First-principles data

Compound & Symmetry & Theory & Result \\
\hline
MgRhAg2 & P4/mmm & DFT-r2SCAN & CIELAB lightness 78; CIELAB a* (+ red, − green) 3; yellowness (b*) 0.00; chroma in the CIE L*a*b* colour space 3 \\
Rb2GeTeS2 & C2/m & r2SCAN+rVV10 & n(Rb 4p) per atom summed over filled states 6.0; DOS-weighted average of E − E_VBM over occupied Rb 4p states -10.69 eV; n(Ge 4s) per atom summed over filled states 1.2; DOS-weighted average of E − E_VBM over occupied Ge 4s states -9.69 eV; n(Ge 4p) per atom summed over filled states 2.3; n(Te 5s) per atom summed over filled states 1.8 \\
CaAcMg2 & Fm-3m & DFT-r2SCAN & Fermi-level DOS including spin-orbit effects 0.99 per eV per atom \\
Cs2KTlCl6 & Fm-3m & r2SCAN + spin-orbit coupling & valence-band spin splitting Δ_v 0.00 meV; VB spin-splitting coefficient α 0.00 eV Å; energy separation of the spin-split conduction bands 0.00 meV; conduction-band spin-splitting constant α 0.00 eV Å \\
Ba5Pd2Zn5 & C2/m & DFT-r2SCAN & mean Bader atomic volume of barium 31.4 Å^3; mean Bader atomic volume of palladium 29.5 Å^3; mean Bader atomic volume of zinc 32.5 Å^3 \\
La6SiSe2S3 & C2/m & r2SCAN+rVV10 & mean Bader atomic volume of lanthanum 23.1 Å^3; mean Bader atomic volume of silicon 34.4 Å^3; mean Bader atomic volume of selenium 32.6 Å^3; mean Bader atomic volume of sulfur 28.9 Å^3 \\
Ba6MgZn & I4/mmm & DFT-r2SCAN & total magnetic moment per atom 0.00 μB/atom \\
Sc6Pd5Ge & P2/m & DFT-r2SCAN & Im ε_inter at ħω = 0.5 eV 96; Im ε_inter at ħω = 0.75 eV 41; Im ε_inter at ħω = 1 eV 21; Im ε_inter at ħω = 1.25 eV 11; Im ε_inter at ħω = 1.5 eV 9.2; Im ε_inter at ħω = 2 eV 6.7 \\
KAsO3 & Pbcn & DFT-HSE06 & computed energy band gap 5.32 eV \\
BaSrF4 & P4/mmm & DFT-r2SCAN & conduction-band effective mass parallel to the ab plane 0.58 m₀; electron effective mass along the c axis 0.66 m₀ \\
CaLa8Rh4 & C2/m & DFT-r2SCAN & ħω_p 1.82 eV; Fermi velocity v_F (rms) 2.37 ×10⁵ m/s; product of resistivity and mean free path 37.8 ×10⁻¹⁶ Ω m²; ħω_p,min 1.62 eV; ω_p,max 1.96 eV; electrical resistivity times electron mean free path (ρ·λ) for transport along the best axis 32.7 ×10⁻¹⁶ Ω m² \\
C18H18N2O8 & P-1 & r2SCAN+rVV10 & m_e* at 19° from [1−10] 0.89 m₀; m_e* at 5° from [110] 2.6 m₀ \\
Ag2Te3 & R-3m & r2SCAN+rVV10 & density 7.82 g cm⁻³ \\
La2YS3 & I4/mmm & DFT-r2SCAN & n(La 5d) per atom summed over filled states 2.2; n(La 4f) per atom summed over filled states 0.2; La 4f-band center vs. E_F (occupied states) -2.46 eV; n(Y 4d) per atom summed over filled states 2.0; n(S 3p) per atom summed over filled states 4.5; S 3p-band center vs. E_F (occupied states) -4.93 eV \\
lithium tetrachlorogallate & P21/c & r2SCAN shifted to the HSE06 gap & n(0) 1.68; ion-clamped dielectric constant 2.82; optical constant n at 589 nm 1.70; long-wavelength birefringence 0.035; birefringence (λ = 589 nm) 0.038; V-number 45 \\
NbSe2ICl & P-1 & DFT-HSE06 & computed direct gap E_g^dir 1.95 eV; computed E_gap with SO coupling 1.75 eV; computed smallest same-k valence-to-conduction gap with SOC 1.94 eV \\
L21 Zr2TiAl & - & DFT-r2SCAN & saturation magnetic polarisation J_s 0.36 T; spin polarisation P(E_F) -39 % \\
TaNbMoCr & F-43m & DFT-r2SCAN & real part of the relative permittivity at 633 nm 3.6; absorptive part ε_2 of the complex permittivity for 633 nm light 23 \\
Mg3MoO6 & R3 & DFT-r2SCAN & stiffness coefficient c15 -5.3 GPa \\
IrPd2Sn4 & R-3m & DFT-r2SCAN & Im ε_inter at ħω = 3 eV 14; Im ε_inter at ħω = 5 eV 7.9 \\
Y3IrCu3 & C2/m & DFT-r2SCAN & Im ε_inter at ħω = 0.5 eV 75; Im ε_inter at ħω = 0.75 eV 46; Im ε_inter at ħω = 1 eV 33; Im ε_inter at ħω = 1.25 eV 25; Im ε_inter at ħω = 1.5 eV 22; Im ε_inter at ħω = 2 eV 17 \\
NaCaMnH6 & F-43m & DFT-r2SCAN & ∂E_g/∂p 1.6 meV/GPa; computed slope of E_g versus the natural logarithm of volume -0.07 eV; computed slope of the minimum direct gap vs. ln(V/V_0) -0.07 eV; logarithmic volume derivative of the magnetic moment 0.12; hydrostatic bulk modulus 42.1 GPa \\
Hf6NbBi2 & P-62m & DFT-r2SCAN & partial DOS of Hf 5d states at E_F per eV and Hf atom 0.90; partial DOS of Nb 4d states at E_F per eV and Nb atom 0.79; partial DOS of Bi 6s states at E_F per eV and Bi atom 0.007; partial DOS of Bi 6p states at E_F per eV and Bi atom 0.11 \\
K2ReH9 & P-62m & DFT-HSE06 & computed energy band gap 6.45 eV \\
C17H14N4S & P21 & r2SCAN+rVV10 & m_e* 5.90 m₀ \\
Ir2InSi2 & I4/mmm & DFT-r2SCAN & n(Ir 5d) per atom summed over filled states 8.1; Ir 5d-band center vs. E_F (occupied states) -3.94 eV; n(In 5s) per atom summed over filled states 1.2; In 5s-band center vs. E_F (occupied states) -6.14 eV; n(In 5p) per atom summed over filled states 2.1; In 5p-band center vs. E_F (occupied states) -3.82 eV \\
NaCuGaF6 & P-31c & DFT-r2SCAN & m_e* 30.00 m₀ \\
CrVMoO7 & P-1 & r2SCAN+U & mean Bader atomic volume of chromium 7.6 Å^3; mean Bader atomic volume of vanadium 7.6 Å^3; mean Bader atomic volume of molybdenum 10.9 Å^3; mean Bader atomic volume of oxygen 15.8 Å^3 \\
Cs2TeO3 & P321 & r2SCAN+rVV10 shifted to the HSE06 gap & n_⊥c (λ = 589 nm) 1.81; real part of the refractive index for E ∥ c at 589 nm 1.73 \\
SrMg4Ir & Pmma & DFT-r2SCAN & average net Bader charge per Sr atom 1.22 e; average net Bader charge per Mg atom 0.88 e; average net Bader charge per Ir atom -4.75 e \\
BaAcMnN4 & P21/m & DFT-r2SCAN & n(Ac 5f) per atom summed over filled states 0.5; DOS-weighted average of E − E_VBM over occupied Ac 5f states -1.80 eV; n(N 2p) per atom summed over filled states 4.0; DOS-weighted average of E − E_VBM over occupied N 2p states -2.04 eV \\
CeAg3Cl8 & R-3m & DFT-HSE06 & computed energy band gap 0.00 eV \\